r²SCAN+rVV10 predicts that polar orthorhombic (Pca21) ZrO$_{2}$ with Ba on 3.12% of the cation sites and compensating vacancies on 1.56% of the O sites (film orientation (001), biaxial strain +1%, one Zr$_{31}$BaO$_{63}$ SQS, switching path: uniform, polar ↔ spacer layer swap) has a mean anion–cation relative displacement of 0.513 Å and an effective charge of an anion over its travel of -1.93 e.

optB86b-vdW on r²SCAN geometries predicts that Ge on Al's site in CuAl2 (I4/mcm) (remark: not checked against measurements) has a solution energy of Ge relative to bulk Ge and bulk Al of 0.33 eV.

rev-vdW-DF2 gives the reaction Ti(N(CH3)2)2(NH2)(Cp)* → Ti(N(CH3)2)2Cp(NH)* + H* on N/Ti-terminated TiN(100) (remark: this method puts whole depositions too far uphill) a reaction energy relative to isolated adsorbed species, without coadsorbate interactions of 0.43 eV.

DFT-r2SCAN gives a defect pair of a fluorine-for-oxygen substitution and an oxygen-site vacancy in baddeleyite-type hafnia (O sites: CN = 4 to Hf, d$_{avg}$ = 2.20 Å, and CN = 3 to Hf, d$_{avg}$ = 2.08 Å, M = 1 μB (q = 0), 0 μB (q = -1)) (remark: the host also self-traps holes; such energies were too low in their lab check) a vertical emission energy for radiative capture of a hole by the defect in charge state -1 of 3.93 eV.

scalar-relativistic Hartree-Fock predicts that the isolated neutral Cu–Pd diatomic system (unrestricted formalism, lowest electronic state obtained) (remark: unlike r2SCAN's) has a N$_{α}$ − N$_{β}$ at R = 0.45 Å of 3.

HSE06 on r²SCAN geometries gives an H atom (neighbours Ga at 1.61 Å (which has 3 O), Zn at 1.68 Å (3 O); nearest O at 2.57 and 2.73 Å) at an O vacancy holding one H (charge 0; as H on metal; the missing O was bonded to 2 Ga and 1 Zn; nearest metals Ga at 1.6 Å, Ga at 2.0 Å, Zn at 2.2 Å, Ga at 3.3 Å and Ga at 3.5 Å) in amorphous Ga-Zn-O with Ga:Zn = 1:1 (remark: a learned potential made the glass; it may ionize in a larger cell; this form is never the stable one in HSE06) an atomic s spin population ρ$_{s}$ in the PAW sphere of 0.019 electrons.

DFT-HSE06 predicts that D022 tantalum trialuminide (at the r2SCAN equilibrium geometry) has a mean Fermi velocity v$_{F}$ of 5.66 ×10⁵ m/s.

DFT-PBEsol gives interstitial boron (B$_{i}$) diffusion in hafnium silicate (I4$_{1}$/amd) (path: the lowest for long-range travel along one line, charge -1) (remark: a rival form or path lies close; not checked against measurements) a volume of migration, defined as +∂E$_{m}$/∂p of -7.9 Å^3, a strain derivative of the migration barrier for biaxial strain in the (001) plane (tensile positive) of 198 meV/%, a minimum strain derivative of the migration barrier over orientations, uniaxial stress along [100] (tensile strain positive) of -14 meV/% and a maximum strain derivative of the migration barrier over orientations, uniaxial stress along [100] (tensile strain positive) of 200 meV/%.

DFT-HSE06 predicts that interstitial H near the interface of Al2O3 on GaN(0001) (4.6 Å into the amorphous Al2O3 from interface 2, the N face, (000-1), of GaN against Al2O3, bonded to 1 O at charge +1, bonded to 1 Al at charge -1) (remark: one site in one model; one charge is only metastable; its depth differs with its charge; this method missed its lab check; includes rebonding) has a mass-weighted distortion ΔQ (+1/0) of 6.4 amu^½ Å.

PBEsol + Landauer transport gives F at the asymmetric 60° grain boundary (-9 3 4)/(-5 -1 20) in C11b MoSi2 (lowest arrangement found, 3.32 solute atoms per nm²) (remark: the same calculation in r2SCAN missed its lab check on pure metals' clean boundaries; the solute changed the boundary's structure; a lower structure may exist; sensitive to the cell, as the crystal has few channels) an added area-specific resistance vs. the undoped boundary of 34.1 fΩ m², a specific resistance of 52.6 fΩ m², a mean electron reflection probability for incidence from the ($\bar{9}$ 3 4) grain of 87.0 %, a mean electron reflection probability for incidence from the ($\bar{5}$ $\bar{1}$ 20) grain of 89.3 % and a Landauer conductance per unit area of 0.01676 ×10¹⁵ S/m².

r²SCAN-D4//ωB97X-D3(BJ) predicts that the gas-phase ligand exchange SiCl4 + Al(N(CH3)2)3 → SiCl3N(CH3)2 + Al(N(CH3)2)2Cl (remark: not checked against measurements) has an enthalpy barrier at 298 K with respect to the free reactants on the singlet potential energy surface of 12.1 kJ mol⁻¹.

PBEsol ΔSCF on r²SCAN+rVV10 geometries gives a C atom (in CH4Al; bonded to 3 H and Al) of reacted AlMe (turned into CH4Al (with H from the slab, on O)) on α-Al$_{2}$O$_{3}$ (0001) (hydroxylated, bridging OH: 15.3 nm⁻²) (at a coverage of 0.73/nm²) (remark: its lab check passed, but had no case like this; other products may be lower) a binding energy E$_{b}$ of the carbon 1s level with respect to the vacuum level of the surface without adsorbates (calibrated to one measured line) of 287.80 eV.